formula; symmetry; method; result
Mg3ZnO4; I4/mmm; r²SCAN; "density 4.47 g cm⁻³; formation energy ΔE_cp relative to the most competing phases 22 meV atom⁻¹; cohesive energy per atom 4.86 eV atom⁻¹"
Cu8Fe2O7; C2, no. 5; r²SCAN+U; "density 5.24 g cm⁻³; formation energy ΔE_cp relative to the most competing phases 74 meV atom⁻¹"